DD-PBE0 on HSE06 geometries predicts that Fe on Si's site in 4H-SiC in P63mc (4H polytype, charge -1, spin 5/2, on the hexagonal site of Si, about C3v symmetry, nucleus: C with 3 Si at 1.84 to 1.85 Å and 1 Fe at 2.01 Å, 2.01 Å from the atom with the most spin, mean of 3 alike) has an isotropic ¹³C hyperfine coupling a of 2.80 MHz, an axial ¹³C hyperfine coupling b (A∥ = a + 2b) of 2.90 MHz and a net spin on the atom (in its Voronoi cell) of 0.159 electrons.